Computed values

With ωB97M-V/SMD//B3LYP-D4, we obtain for the second intermediate in the aqueous cleavage of the Si-Si bond of SiH3-SiH3 (a cluster model of silicon) by OH⁻ (3 further explicit waters, etchant at 1 mol/L, associative path; at this point: with the bond broken and a new group on the center) an IAO atomic charge at the Si centre of 1.00 e, an intrinsic atomic orbital (IAO) charge of the departing silicon of -0.23 e and a Wiberg bond order of the new Si–O bond of 0.74.